Simulation summary

As measured, InN (rock-salt, Fm-3m) has a bulk modulus of 163 GPa (high-pressure phase, zero-pressure value, energy-dispersive XRD). With DFT (PBEsol), we obtain for rock-salt InN (Fm-3m) (at 1 GPa) a bulk modulus of 183 GPa.